Computed values

When Mg3Cd2ZnS6 (P-4m2) is calculated with PET-MAD-S 1.6 (machine-learned potential), the heat of formation is -1.3 eV/atom. When NbV3Rh12 (Im-3m) is calculated with DFT (r2SCAN), the heat of formation is -0.4 eV/atom. When vanadium molybdenum platinum telluride (VMo2PtTe8) (No. 10) is calculated with PET-OMat-S (machine-learned potential) (remark: doubtful: it includes the strain energy of another functional's geometry), the heat of formation is -0.2 eV/atom. When intermetallic HfPdAu (No. 107) is calculated with BEEF-vdW, the heat of formation is -0.7 eV/atom.